Simulation summary

Crystal  System  Functional  Remark  Result
free-standing Hf₀.₅Zr₀.₅O₂ slab (parent phase: tetragonal P42/nmc, orientation: (110), cation layers: 6)  indexed on a 3.6 × 3.6 × 5.2 Å cell, Hf and Zr in alternate planes, with 1 × (3 O replaced by 2 N) on each face per 26 Å² cell  r2SCAN+rVV10  not checked against measurements; the film left that phase as it relaxed, and what it became depends on the search  vertical distance from cation layer 1 to cation layer 2, counted from the face where the vacuum level is higher 2.440 Å; vertical distance from cation layer 2 to cation layer 3, counted from the face where the vacuum level is higher 2.611 Å; vertical distance from cation layer 3 to cation layer 4, counted from the face where the vacuum level is higher 2.637 Å; vertical distance from cation layer 4 to cation layer 5, counted from the face where the vacuum level is higher 2.616 Å; vertical distance from cation layer 5 to cation layer 6, counted from the face where the vacuum level is higher 2.442 Å
unsupported 8-cation-layer (101) slab cleaved from ferroelectric o-ZrO₂ (Pca21)  polar axis c, with 1 × (3 O replaced by 2 N) on each face per 37 Å² cell, faces named by its polarization as cut  r2SCAN+rVV10  not checked against measurements; the film left that phase as it relaxed, and what it became depends on the search  interplanar spacing of cation planes 1 and 2, indexed from the surface the polarization points toward 1.362 Å; interplanar spacing of cation planes 2 and 3, indexed from the surface the polarization points toward 2.100 Å; interplanar spacing of cation planes 3 and 4, indexed from the surface the polarization points toward 1.622 Å; interplanar spacing of cation planes 4 and 5, indexed from the surface the polarization points toward 2.040 Å; interplanar spacing of cation planes 5 and 6, indexed from the surface the polarization points toward 1.637 Å; interplanar spacing of cation planes 6 and 7, indexed from the surface the polarization points toward 2.088 Å
vacuum-separated HfO₂ (010) slab containing 6 cation layers and constructed from the monoclinic structure (space group P21/c)  with 2 adsorbed HCl per face in a 26 Å² surface unit cell  r2SCAN+rVV10  not checked against measurements  separation of cation layers 1 and 2 (layer 1 outermost, mean of the two faces) 2.584 Å; separation of cation layers 2 and 3 (layer 1 outermost, mean of the two faces) 2.599 Å; separation of cation layers 3 and 4 (layer 1 outermost, mean of the two faces) 2.590 Å
unsupported (101̄0) nanosheet of 3 cation layers taken from the wurtzite polymorph of AlN (P6_3mc)  unpassivated  r2SCAN+rVV10  not checked against measurements; it may have no barrier to the lower form; only metastable  separation of cation layers 1 and 2 (layer 1 outermost, mean of the two faces) 2.601 Å
theta-Al₂O₃ (100) slab model (space group C2/m, 5 cation layers, no substrate)  orientation given in the axes of a 11.8 × 2.9 × 5.6 Å cell, both faces clean  r2SCAN+rVV10  not checked against measurements  vertical distance from cation layer 1 to cation layer 2, counted from the face where the vacuum level is higher 2.978 Å; vertical distance from cation layer 2 to cation layer 3, counted from the face where the vacuum level is higher 2.846 Å; vertical distance from cation layer 3 to cation layer 4, counted from the face where the vacuum level is higher 2.856 Å; vertical distance from cation layer 4 to cation layer 5, counted from the face where the vacuum level is higher 2.839 Å
self-standing CeO₂(110) film of 8 cationic layers derived from the bulk Fm-3m fluorite structure  with 1 adsorbed H₂O per face in a 42 Å² surface unit cell  r2SCAN+rVV10  not checked against measurements; sensitive to the arrangement of H  vertical distance from cation layer 1 to cation layer 2, counted from the face where the vacuum level is higher 1.810 Å; vertical distance from cation layer 2 to cation layer 3, counted from the face where the vacuum level is higher 1.970 Å; vertical distance from cation layer 3 to cation layer 4, counted from the face where the vacuum level is higher 1.896 Å; vertical distance from cation layer 4 to cation layer 5, counted from the face where the vacuum level is higher 1.937 Å; vertical distance from cation layer 5 to cation layer 6, counted from the face where the vacuum level is higher 1.896 Å; vertical distance from cation layer 6 to cation layer 7, counted from the face where the vacuum level is higher 1.971 Å
free-standing (10-10) film of 3 cation layers cut from hexagonal (P-3m1) La2O3  orientation given in the axes of a 3.9 × 3.9 × 6.1 Å cell, both faces clean  r2SCAN+rVV10  not checked against measurements  separation of cation layers 1 and 2 (layer 1 outermost, mean of the two faces) 3.368 Å
freestanding anatase (I41/amd) TiO₂ (001) slab with 6 cation layers  2 by 2 cell, each surface having taken up 3 H₂O for every 57 Å²  r2SCAN+rVV10  not checked against measurements  separation of cation layers 1 and 2 (layer 1 outermost, mean of the two faces) 2.385 Å; separation of cation layers 2 and 3 (layer 1 outermost, mean of the two faces) 2.380 Å; separation of cation layers 3 and 4 (layer 1 outermost, mean of the two faces) 2.385 Å